DFT results

1. BaPtF5 (barium platinum fluoride) (No. 2): r2SCAN calculated energy band gap 1.6 eV
2. ZnCoO2 (P3m1): HSE06 calculated energy band gap 2.1 eV